Calculated properties

## gaseous SnMe3(NH2), name: amidotrimethyltin
B2GP-PLYP-D3(BJ)//ωB97X-D3(BJ) results
remark: not checked against measurements
first vertical ionization energy: 8.85 eV
adiabatic ionization potential: 8.13 eV

## gaseous SeS2, name: selenium disulfide
ωB97M-V//ωB97X-D3(BJ) results
remark: spin-contaminated
first vertical ionization energy: 9.48 eV
adiabatic electron affinity: 2.69 eV

## gaseous ZrBr, name: zirconium monobromide
B2GP-PLYP-D3(BJ)//ωB97X-D3(BJ) results
remark: a ground state's spin is unsure
first vertical ionization energy: 6.52 eV

## gaseous PF5, name: phosphorus pentafluoride
ωB97M-V//ωB97X-D3(BJ) results
remark: unsure, as CCSD(T) disagrees
first vertical ionization energy: 15.15 eV

## gaseous B(SiH3)Cl2, name: dichloro(silyl)borane
PBE0-D3(BJ)//ωB97X-D3(BJ) results
remark: not checked against measurements
first vertical ionization energy: 10.37 eV
adiabatic ionization potential: 9.54 eV
EA (vertical): 0.53 eV
adiabatic electron affinity: 0.91 eV
first VDE of the corresponding monoanion: 1.38 eV

## gaseous ZrFCl, name: chlorofluorozirconium
CCSD(T)//ωB97X-D3(BJ) results
remark: not a one-electron transition, so may not be a spectrum's first strong band
first vertical ionization energy: 7.42 eV

## gaseous InCl2(dmp), name: dichloro(3-dimethylaminopropyl)indium
B2GP-PLYP-D3(BJ)//ωB97X-D3(BJ) results
remark: not checked against measurements
first vertical ionization energy: 9.28 eV
adiabatic ionization potential: 8.33 eV
adiabatic electron affinity: 0.60 eV
first VDE of the corresponding monoanion: 2.23 eV

## gaseous InBr3(py), name: tribromo(pyridine)indium
PBE0-D3(BJ)//ωB97X-D3(BJ) results
remark: not checked against measurements
first vertical ionization energy: 9.39 eV
adiabatic ionization potential: 8.86 eV
EA (vertical): 0.88 eV
adiabatic electron affinity: 1.40 eV
first VDE of the corresponding monoanion: 1.75 eV

## gaseous Sn(allyl)Me3, name: (allyl)trimethyltin
ωB97M-V//ωB97X-D3(BJ) results
remark: not checked against measurements
first vertical ionization energy: 8.41 eV
adiabatic ionization potential: 7.59 eV

## gaseous ZnFCl, name: chlorofluorozinc
ωB97M-V//ωB97X-D3(BJ) results
first vertical ionization energy: 12.16 eV

## gaseous GeMe3, name: trimethylgermanium
CCSD(T)//ωB97X-D3(BJ) results
remark: not checked against measurements
first vertical ionization energy: 7.32 eV
adiabatic ionization potential: 6.33 eV
EA (vertical): 0.58 eV
adiabatic electron affinity: 1.26 eV
first VDE of the corresponding monoanion: 1.79 eV

## gaseous BH3(OH2), name: aquatrihydridoboron
B2GP-PLYP-D3(BJ)//ωB97X-D3(BJ) results
remark: not checked against measurements
first vertical ionization energy: 11.12 eV
adiabatic ionization potential: 9.44 eV

## gaseous Hf(NEt2)4, name: tetrakis(diethylamido)hafnium
PBE0-D3(BJ)//ωB97X-D3(BJ) results
remark: not checked against measurements
first vertical ionization energy: 6.73 eV
adiabatic ionization potential: 6.56 eV

## gaseous GeH2(NMe3), name: dihydrido(trimethylamine)germanium
ωB97M-V//ωB97X-D3(BJ) results
remark: not checked against measurements
first vertical ionization energy: 7.57 eV
adiabatic ionization potential: 6.97 eV
adiabatic electron affinity (optimised anion fragmented but still loosely held together): 0.05 eV
vertical detachment energy of the anion (weakly bound fragments): 1.19 eV

## gaseous InCl3(NH3), name: amminetrichloroindium
B2GP-PLYP-D3(BJ)//ωB97X-D3(BJ) results
remark: not checked against measurements
first vertical ionization energy: 11.03 eV
adiabatic ionization potential: 10.14 eV
EA (vertical): 0.37 eV
adiabatic electron affinity: 1.48 eV
first VDE of the corresponding monoanion: 2.74 eV

## gaseous FeF2, name: iron difluoride
PBE0-D3(BJ)//ωB97X-D3(BJ) results
remark: not checked against measurements
first vertical ionization energy: 10.93 eV
adiabatic ionization potential: 10.76 eV
EA (vertical): 1.32 eV
adiabatic electron affinity: 1.34 eV
first VDE of the corresponding monoanion: 1.45 eV

## gaseous SnH2(PH3), name: dihydrido(phosphine)tin
ωB97M-V//ωB97X-D3(BJ) results
remark: not checked against measurements
first vertical ionization energy: 8.01 eV
adiabatic ionization potential: 7.47 eV
adiabatic electron affinity (optimised anion fragmented but still loosely held together): 0.69 eV
vertical detachment energy of the anion (weakly bound fragments): 1.26 eV

## gaseous HiPr-amd, name: N,N'-diisopropylacetamidine
ωB97M-V//ωB97X-D3(BJ) results
first vertical ionization energy: 7.97 eV
adiabatic ionization potential: 7.61 eV

## gaseous FeBr(CO)2, name: bromodicarbonyliron
r2SCAN-D4//ωB97X-D3(BJ) results
remark: not checked against measurements; a ground state's spin is unsure
first vertical ionization energy: 8.42 eV
adiabatic ionization potential: 8.21 eV
EA (vertical): 1.97 eV
adiabatic electron affinity: 2.57 eV

## gaseous SeCl, name: selenium monochloride
CCSD(T)//ωB97X-D3(BJ) results
remark: not checked against measurements
first vertical ionization energy: 9.38 eV
adiabatic ionization potential: 9.33 eV
EA (vertical): 2.29 eV
first VDE of the corresponding monoanion: 2.51 eV

## gaseous OPh, name: phenoxyl radical
CCSD(T)//ωB97X-D3(BJ) results
remark: not checked against measurements
first vertical ionization energy: 8.60 eV
EA (vertical): 2.16 eV
first VDE of the corresponding monoanion: 2.31 eV

## gaseous RhBr4, name: rhodium tetrabromide
r2SCAN-D4//ωB97X-D3(BJ) results
remark: not checked against measurements
first vertical ionization energy: 9.08 eV
adiabatic ionization potential: 8.84 eV
EA (vertical): 3.51 eV

## gaseous W(CO)4(SMe2), name: tetracarbonyl(dimethyl sulfide)tungsten
r2SCAN-D4//ωB97X-D3(BJ) results
remark: not checked against measurements
first vertical ionization energy: 7.56 eV
adiabatic ionization potential: 7.33 eV
EA (vertical): 1.31 eV
adiabatic electron affinity: 1.60 eV
first VDE of the corresponding monoanion: 1.80 eV

## gaseous Nb(SH)2, name: bis(sulfanyl)niobium
r2SCAN-D4//ωB97X-D3(BJ) results
remark: not checked against measurements
first vertical ionization energy: 7.69 eV
adiabatic ionization potential: 7.22 eV
EA (vertical): 0.92 eV

## gaseous PtMe(cod), name: (1,5-cyclooctadiene)(methyl)platinum
B2GP-PLYP-D3(BJ)//ωB97X-D3(BJ) results
remark: not checked against measurements
first vertical ionization energy: 6.23 eV
adiabatic ionization potential: 5.84 eV
EA (vertical): 0.71 eV
adiabatic EA with rearrangement of the anion: 1.32 eV
vertical detachment energy of the rearranged negative ion: 2.27 eV

## gaseous Si(NMe2)4, name: tetrakis(dimethylamino)silane
B2GP-PLYP-D3(BJ)//ωB97X-D3(BJ) results
remark: not checked against measurements
first vertical ionization energy: 7.41 eV
adiabatic ionization potential: 7.11 eV

## gaseous NiHI, name: hydridoiodonickel
CCSD(T)//ωB97X-D3(BJ) results
remark: not checked against measurements
first vertical ionization energy: 9.43 eV
adiabatic ionization potential with rearrangement of the cation: 7.99 eV
adiabatic electron affinity: 2.79 eV

## gaseous MoCp(NO), name: (cyclopentadienyl)(nitrosyl)molybdenum
r2SCAN-D4//ωB97X-D3(BJ) results
remark: not checked against measurements; a ground state's spin is unsure
first vertical ionization energy: 6.61 eV
adiabatic ionization potential: 6.40 eV
EA (vertical): 1.13 eV
adiabatic electron affinity: 1.35 eV

## gaseous PS2, name: phosphorus disulfide
PBE0-D3(BJ)//ωB97X-D3(BJ) results
remark: not checked against measurements
first vertical ionization energy: 9.34 eV
adiabatic ionization potential with rearrangement of the cation: 8.57 eV
EA (vertical): 2.48 eV
adiabatic electron affinity: 2.96 eV
first VDE of the corresponding monoanion: 3.23 eV

## gaseous Ga(allyl), name: (allyl)gallium
PBE0-D3(BJ)//ωB97X-D3(BJ) results
remark: not checked against measurements
first vertical ionization energy: 7.82 eV
adiabatic ionization potential: 7.22 eV

## gaseous BHF2, name: difluoroborane
PBE0-D3(BJ)//ωB97X-D3(BJ) results
first vertical ionization energy: 14.02 eV

## gaseous ClF4, name: chlorine tetrafluoride
CCSD(T)//ωB97X-D3(BJ) results
remark: not checked against measurements
first vertical ionization energy: 12.46 eV
adiabatic ionization potential: 11.00 eV
EA (vertical): 3.94 eV
adiabatic electron affinity: 5.46 eV
first VDE of the corresponding monoanion: 6.40 eV